Simulation summary

## SiClN(CH3)2* ⟶ SiN(CH3)2* + Cl* at the Ni-terminated (100) facet of δ-phase Ni2Si (lattice constants b < a < c)
RPBE//rev-vdW-DF2 results
remark: not checked against measurements
Δ_rE for separately adsorbed species: -0.03 eV

## pristine RuAl (110) facet, Br atom (bonded to Si; one of 2 alike) of intact adsorbed SiBr4, coverage 1.00 per nm²
PBEsol ΔSCF on r2SCAN+rVV10 geometries results
remark: its lab check passed, but had no case like this; at best metastable, as a reacted form is lower; a charge-transfer final state, so the main line may lie higher
Br 3d5/2 core-level binding energy (CLBE, Fermi-level reference, aligned to one measured peak): 70.24 eV